Simulation summary

| crystal | symmetry | system | theory | result |
|---|---|---|---|---|
| ZrIrCuAl(110) slab | F-43m, No. 216 | 4.4 Å slab | MS1 | DOS near EF (about ±0.2 eV) 1.026 states/eV per atom |
| YRhGa(010) slab | Pnma, No. 62 | 8.5 Å slab | DFT-LDA | DOS near EF (about ±0.2 eV) 0.710 states/eV per atom |
| Sr2Ag6Sn(11-20) slab | P-3m1, No. 164 | 11.9 Å slab | vdW-DF2 | DOS near EF (about ±0.2 eV) 0.407 states/eV per atom |
| Co5NiCu | R3m, No. 160 | - | GGA-PBEsol | DOS near EF (about ±0.2 eV) 0.994 states/eV per atom; spin polarisation near the Fermi level -67.46 %; largest atomic spin magnetic moment 1.682 μ_B |